Simulation summary

Task: estimate the r²SCAN+rVV10 result for tetragonal GdSbO₂Br₂ (P4mm, tetragonal).
Answer: V_zz(Gd) 9.57 ×10²¹ V/m², electric field gradient asymmetry η at the gadolinium nucleus 0.00, magnitude of the Gd quadrupole coupling constant 294 MHz, highest zero-field quadrupole resonance frequency of the Gd nuclei 147 MHz, V_zz(Sb) -9.83 ×10²¹ V/m² and electric field gradient asymmetry η at the antimony nucleus 0.00

Task: estimate the r2SCAN result for orthorhombic Zr₆CoRh₅ (Immm, orthorhombic).
Answer: ΔE_f -0.72 eV atom⁻¹

Task: estimate the r²SCAN+U shifted to the HSE06 gap result for triclinic Li₃Fe₂TiO₆ (P1̄, triclinic).
Answer: RI at 589 nm (49° from the c axis) 0.01, refractive index at 589 nm in a direction 33° from the b axis 2.09 and 589 nm refractive index along an indicatrix axis inclined at 30° to a 2.29

Q: What does r²SCAN+rVV10 give for SrMgBiF (P4/nmm)?
A: The density of states effective mass for electrons is 0.34 m_0, the effective density of states for electrons at T = 300 K is 5.1e+18 per cm³, the CB1–CB2 separation is 0.54 eV, the hole eff. mass is 0.47 m_0, the m*_DOS,h is 4.8 m_0 and the effective DOS N_v (T = 300 K) is 2.6e+20 per cm³.